Simulation summary

r2SCAN+rVV10 gives BiHgN (010) (P-1, No. 2) (outermost layer Bi2Hg, subsurface Hg and, on the other side, outermost layer 4 N, subsurface Bi2Hg) a mean surface energy γ of 0.057 J/m², a work of cleavage of 7.1 meV Å⁻² and a mean surface stress (f_xx + f_yy)/2 (tension positive) of -0.1 N/m. r2SCAN+rVV10 with HSE06 band edges gives N at the S position in CsPrS2 (R-3m, No. 166) (remark: further charges may be stable) a number of unpaired electrons (q = +2) of 1, a number of unpaired electrons (q = +1) of 0.00 and a number of unpaired electrons (q = -1) of 0.00. r2SCAN with HSE06 band edges gives an O self-interstitial in Na2HgO2 (I4/mmm, No. 139) a number of unpaired electrons (q = 0) of 0.00, a number of unpaired electrons (q = -1) of 1 and a number of unpaired electrons (q = -2) of 0.00. r2SCAN meta-GGA gives Cu2CdSiSe3S (11-2) (Cm, No. 8) (outermost layer Cu, subsurface S and, on the other side, outermost layer Se, subsurface Si) a mean surface energy γ of 0.45 J/m² and a mean surface stress (f_xx + f_yy)/2 (tension positive) of 0.2 N/m.